Simulation summary

With DFT-HSE06, we obtain for Cu2ZrSTe2 in No. 12 a mean atomic volume of 23.8 A^3/atom.
Calculations on Ca2Pd3Pt3Al4 in No. 65 with HSEsol yield a mean atomic volume of 17.3 A^3/atom.